DFT results

Formula; Space group; Case; Functional; Remark; Fermi-contact hyperfine coupling a for silicon-29 [MHz]; Anisotropic ²⁹Si hyperfine constant b (A∥ = a + 2b) [MHz]
diamond cubic Si; #227; vanadium substitutional, charge -1, spin 1, about Td symmetry, nucleus: Si with 4 Si at 2.34 to 2.36 Å, 3.88 Å from the atom with the most spin, mean of 12 alike; r2SCAN on HSE06 geometries; the isotropic part lacks core polarization; -14.0; -0.46
4H-SiC; P63mc; O on C's site next to interstitial O, 4H polytype, charge +1, spin 1/2, on the hexagonal site of C, about Cs symmetry, nucleus: Si with 3 C at 1.87 to 1.89 Å, with the most spin; DFT-HSE06; "this charge is never the stable one; the isotropic part lacks core polarization"; -472; -60.8
beta-Si₃N₄; -; Hᵢ-Ti(Si) complex, charge -2, spin 1/2, about Cs symmetry, nucleus: Si with 4 N at 1.69 to 1.76 Å, 3.28 Å from the atom with the most spin, mean of 2 alike; DD-PBE0 on HSE06 geometries; the isotropic part lacks core polarization; -28.1; -1.21
alpha-quartz SiO₂; -; Oᵢ-Sn(Si) complex, charge +1, spin 1/2, about C1 symmetry, nucleus: Si with 4 O at 1.61 to 1.62 Å, 3.67 Å from the atom with the most spin; DFT-HSE06; the isotropic part lacks core polarization; 0.27; -0.27